First-principles data

At the r2SCAN+rVV10 level, (2,4-dimethylpentadienyl)(ethylcyclopentadienyl)ruthenium adsorbed on hydroxylated monoclinic ZrO2(-111), with 4.5 bridging OH per nm² (undissociated, 0.75 molecules/nm²) shows a shortest bond from adsorbate H to surface Zr of 2.57 Å and a largest change in Ru-C bond length on adsorption of 0.033 Å.